* isolated Sb atom on substrate-free 1T-HfSe2 single layer with a cross-layer Se vacancy pair on nearest-neighbour top and bottom sites, at the top of the penetration barrier: r2SCAN+rVV10 absolute out-of-plane displacement from the sheet mid-plane 0.00 angstrom, net Bader charge of Sb -0.59 e, minimum Sb–Hf distance 2.66 angstrom, deformation energy of the sheet 1.09 eV